First-principles data

compound; symmetry; theory; energy of formation [eV/atom]
orthorhombic PdIn₁₀S₁₀; Pbam; r2SCAN+rVV10; -0.66
C9H5AsS2; P21/c; r2SCAN+rVV10; 0.15
orthorhombic NbPdSe₅; Cmcm; r2SCAN+rVV10; -0.58
triclinic C₂₀H₃₂O₂Si₄; P1̄; r2SCAN+rVV10; -0.27
monoclinic HfVTe₄; C2/m; r2SCAN+rVV10; -0.69
orthorhombic CaMg₅Au₂; Immm; DFT (r2SCAN); -0.44
hexagonal CaCuSi; P6₃/mmc; DFT (r2SCAN); -0.42
tetragonal Nb₅W₂; I4/mmm; DFT (r2SCAN); -0.01
orthorhombic Y₄GeCBi; Cmcm; DFT (r2SCAN); -0.80
monoclinic Sn₅As₄Se; C2/m; DFT (r2SCAN); -0.10
orthorhombic V₄Cr₃Co; Pmmm; DFT (r2SCAN); -0.03
hexagonal MgNi₃Sn₂; P6/mmm; DFT (r2SCAN); -0.02
orthorhombic Ca₃Pt₄Zn₄; Immm; DFT (r2SCAN); -0.80
tetragonal Sc₂MnSnC; P4/mmm; DFT (r2SCAN); -0.67
orthorhombic Y₃Mg₂Au₃In; Amm2; DFT (r2SCAN); -0.80
monoclinic CaYP₇O₂₀; C2/c; DFT (r2SCAN); -2.59